Computed values

| compound | symmetry | system | method | remark | result |
|---|---|---|---|---|---|
| MnCoPtNi6 | #8 | - | PBEsol+DMFT | - | max. long-lived d moment (PM state) 3.421 μ_B; instantaneous d-shell moment (maximum over sites) 3.612 μ_B |
| CdZn4S4Te | C2 | - | r²SCAN | - | volume 22.3 Å^3/atom |
| MgMnBi2S4Br2 (110) surface | #12 | thickness t = 11.1 Å | PBEsol+DMFT | not the ground state | computed E_gap 2.00 eV |
| K2PbSeTe (010) surface | #11 | thickness t = 9.0 Å | PBEsol+D3 | - | ionization potential (IP) 3.78 eV |
| Rb3CrO8 | #121 | Mo_Cr, sublattice concentration 1/4 | GGA-PBEsol | - | ΔE_sub -0.05 eV |
| Ni2AuSn4 | #166 | neutral Ni_i, 28-atom supercell, referenced to the pure elements | HSE | doubtful: it includes the strain energy of another functional's geometry | formation energy -0.11 eV |
| SnGe12Si3 | Pm | Al substituting for Ge (site 9 of 12), 1 in 24 | r2SCAN+rVV10 | doubtful: it includes the strain energy of another functional's geometry | ΔE_sub 0.38 eV |
| Nb5Si3 | #193 | - | BLYP | doubtful: the average over energy may be far from the value at the Fermi level itself, and can even change the other way | density of electronic states g(E) within roughly 0.4 eV on either side of the Fermi level 0.729 states/eV per atom |
| Fe2P2O7 | #12 | - | HSE | doubtful: the run may have ended in a false, metastable or unconverged electronic or spin state | computed E_gap 1.01 eV |
| ScTaGa (100) surface | #129 | thickness t = 9.7 Å | HSE | - | density of electronic states g(E) within roughly 0.2 eV on either side of the Fermi level 0.636 states/eV per atom |
| MnGeCl4 | #12 | 2D form, 2-layer-thick film | r2SCAN+rVV10 | - | ionization potential (IP) 6.91 eV |
| Rb2NiCl5 | #107 | - | DFT-LDA | - | net magnetization 0.12 μB per atom |
| Ag2CdZn3Ga2S8 | P1 | Ti substituting for Ga (site 2 of 2), 1 in 4 | GGA-PBEsol | - | total spin magnetic moment of the cell 0.962 μ_B; maximum spin magnetic moment on a single atom 0.696 μ_B |
| Ba2SrB2O6 (100) surface | #12 | thickness t = 8.5 Å | GGA-PBEsol | - | conduction band minimum below the vacuum level 1.01 eV |
| K5LiSb2 (10-10) surface | #166 | thickness t = 5.1 Å | HSE | - | computed direct band gap 0.457 eV |
| Sr4Mg3Zn2 | - | (110) thin film, approximately 8 Å thick, indexed in the ordered unit cell, with Ga on the outermost Zn sites | HSE | - | E_vac − EF 2.75 eV |